Simulation summary

compound & symmetry & system & theory & remark & substitutional energy [eV] \\
\hline
intermetallic RuCu$_{2}$Al$_{6}$ & #164 & point defect Ni$_{\mathrm{Cu}}$, 1-in-8 replacement & DFT-PBE & doubtful: it includes the strain energy of another functional's geometry & -0.8 \\